According to PBEsol, the (010) surface of YSeO3F [P21/m] (14.0 Å film) has a CBM depth below vacuum of 2.9 eV.